amorphous InGaZnO4, O atom (neighbours Zn at 1.98 Å (which has 4 O), In at 2.19 Å (6 O), In at 2.23 Å (5 O), In at 2.24 Å (6 O); 2.63 Å from the defect) at an O vacancy holding one H (charge +1; as H on metal; the missing O was bonded to 2 In and 2 Zn; nearest metals Zn at 1.9 Å, In at 2.0 Å, In at 2.4 Å, Zn at 2.5 Å and Zn at 3.8 Å)
functional: LAK ΔSCF on r²SCAN geometries
remark: not checked against measurements; a learned potential made the glass; without the cell's charged background, about 0.2 eV higher per unit of positive charge
O 1s binding energy relative to the average for oxygen in the defect-free film: -0.14 eV